1. hydroxylated (101) face of α-cristobalite SiO2 with 4.9 OH nm⁻² present as single silanols, band of the O-H stretch of weakly hydrogen-bonded OH bonded to Si (the lower in wavenumber of 2 such; one mode per cell) at the reacting site before the step In-O-H* + HfCl4 → In-O-HfCl3* + HCl (earlier: InMe3 binds at O-H and loses Me as CH4, then H2O replaces the grafted group's Me with OH, releasing CH4 (twice)), lateral cell size 1.6 nm²: DFT (PBEsol) (remark: such values missed their lab check in r2SCAN+rVV10) harmonic frequency 3491 1/cm
2. luzonite Ga3AlAs4 (P-43m), Hf on Ga's site, an ordered alloy: hybrid DFT (HSE06) (remark: spin-orbit coupling matters here, and is left out; less sure for a partly filled d or f shell; this method missed its lab check) trap level E_t − E_v (+/0) 1.35 eV, trap depth E_c − E_t (+/0) 0.32 eV
3. gaseous PH2I, name: iodophosphine: binary-encounter-Bethe (BEB) theory on G0W0 levels//ωB97X-D3(BJ) (remark: this method missed its lab check) σ_max (total electron-impact ionization) 10.3 Å²
4. orthorhombic Pmc2₁ MgZnO2 with W at 2.6×10²¹ cm⁻³ on 12.5% of Zn sites, ordered (non-random) alloy, ordered array of neutral dopants, undoped-host r2SCAN cell, site point group Cs, SOC off: DFT (r2SCAN) (remark: not checked against measurements; the host is distorted throughout the cell; another form is close in energy, and other methods may prefer it; the valence band edge is ill-defined) calculated average energy above E_v of the dopant-induced gap band in the minority-spin channel 1.67 eV, calculated E_bottom(in-gap impurity band, minority spin) − E_VBM 1.14 eV, calculated top of the minority-spin in-gap impurity band relative to the VBM 1.86 eV, band filling of the minority-spin impurity states in the gap 100 %, W contribution to the minority-spin impurity band in the band gap 2 %, weight of the minority-spin in-gap impurity band on the neighbors of W 2 %
5. unpassivated (110) face of rutile-structured SnO2, ordered monolayer of the thiol C7H8S (R-SH → RS* + H*, R = benzyl, H* on a surface anion): BEEF-vdW on rev-vdW-DF2 geometries (remark: this kind of calculation missed its lab check; sensitive to the slab's thickness) optimal packing density among 2.33, 3.11 and 4.66 (lowest energy per molecule) 2.33 molecules/nm²
6. rhombohedral antimony(III) telluride, Pb_Sb: hybrid DFT (HSE06) shortest Pb–Te bond length, q = -1 3.14 Å, Δr(Pb) from the lattice site, q = -1 0.08 Å
7. molybdenum disilicide (MoSi2) (I4/mmm), cleavage along a (001) plane doped with C at Si sites, C11b-type structure, C coverage 2.44 nm⁻² (1 per 4 in-plane primitive cells), neutral supercell, cut across a 1.33 Å interplanar gap, both faces Si-terminated: PBEsol on rescaled r²SCAN geometries (remark: not checked against measurements) relaxed ΔW_sep per C atom (bulk-to-surface E_seg, negative if embrittling) -2.20 eV, relative shift of the relaxed separation work from the pure-crystal value -16.4 %, relaxed cleavage energy (sum over both faces) 4.41 J m⁻²
8. polar orthorhombic (Pca21) Hf0.5Zr0.5O2 with uncompensated vacancies on 3.12% of the O sites, clamped to the polar phase's (001) plane at -2% biaxial strain, in its own lowest orientation, one quasi-random Hf16Zr16O62 cell: DFT (PBEsol) (remark: not checked against measurements) min(a_pc, b_pc, c_pc) 4.935 Å, intermediate pseudo-cubic cell parameter 5.134 Å, pseudocubic long-axis length 5.251 Å
9. α-PbO2-type TiO2 with 1 Gd for Ti and 1 Ta for Ti in 16 formula units, lowest arrangement found, stress-free: DFT (PBEsol) (remark: the same calculation in r2SCAN+rVV10 missed its lab check; the rutile cell can't hold a distortion that may lower it; the α-PbO2-type cell is partly reconstructed; these methods wrongly put other TiO2 phases below rutile; the α-PbO2-type cell's phonons weren't tested) E − E_rutile -49.0 meV per formula unit
10. unfunctionalized GaN(10-10), ordered monolayer of the carboxylic acid C19H38O2 (R-COOH → RCOO* + H*, R = octadecyl, H* on a surface anion), Γ = 2.43 molecules nm⁻², 2/cell: r²SCAN+rVV10 on rev-vdW-DF2 geometries (remark: not checked against measurements) reaction energy per molecule relative to the uncoated surface and gas-phase molecules (negative = favorable) -5.03 eV
11. MFM capacitor at V = 0 (film: Pca21 Hf0.5Zr0.5O2 (001), both electrodes: Cr (110)), 8 cation planes thick, ordered alloy, bcc Cr strained to fit the film, abrupt single-domain model, polarization counted from cubic fluorite, polarized from bottom to top, with one O moved from the film's outermost layer into the electrode at the bottom interface, one per 79 Å², neutral cell: PBEsol on r²SCAN+rVV10 geometries (remark: the same calculation in r2SCAN+rVV10 missed its lab check; the electrode is strained by up to 5.4%) energy to remove that O from the film and insert it into the electrode 2.76 eV
12. Co_n (n = 3) on O-precovered Mo(110) (½ ML O in threefold hollows, 2×1 periodicity), minimum-energy geometry found, adsorbate–surface reaction allowed: r²SCAN+rVV10 (remark: this method missed its lab check; it reacts with the surface, and a lower structure may well be missing) island binding energy per atom with respect to well-separated adatoms (> 0 if bound) 0.31 eV, cohesive energy per atom of the adsorbed cluster, including its bonding to the surface, vs. free atoms (positive = bound) 3.71 eV